DFT results

DFT-PBE gives anatase TiO2 (110) (space group I41/amd, tetragonal) (film thickness 6.7 Å) an ionization potential (IP) of 6.54 eV. When TiO2 (anatase, I41/amd) is measured, the ionisation energy is 7.3 eV (valence band maximum relative to vacuum). DFT (r2SCAN) gives rutile ZnF2 (001) (film thickness 4.7 Å) an electron affinity (EA) of 3.47 eV. DFT-PBE predicts that In2Ga4ScAlO12 (space group P1) (remark: doubtful) has a harmonic mean of the directional hole effective masses of 3.721 m₀. DFT-PBE predicts that a neutral Te-on-Bi antisite in Bi2O2Te (space group I4/mmm) (25-atom cell, from the pure elements) has an E_form of 2.10 eV. DFT-PBEsol gives the neutral point defect V_Bi (site 2 of 2) in a sheet of Bi2InSbTe6 (simulation box of 20 atoms) (remark: doubtful) a work function Φ of 5.31 eV. DFT-PBE gives BaCaPt3O8 (space group R3m) a bulk modulus of 108 GPa. DFT-PBE gives the neutral point defect V_H (site 2 of 2) in CuH2AsO4 (space group Pna21, orthorhombic) (simulation box of 32 atoms) a net spin magnetization integrated over the cell of 1 μ_B and a highest spin magnetic moment among all atomic sites of 0.226 μ_B. DFT-PBEsol gives the point defect Pb_Ga in Ti2GaC MAX phase (space group P63/mmc, hexagonal) (site fraction 1/8) a unit-cell edge length a of 3.060 angstrom, a lattice constant c of 13.38 angstrom, a ⟨d⟩ from the doped site to its 12 NNs of 2.972 angstrom and a ΔV_atom/V_atom of 1.611 %.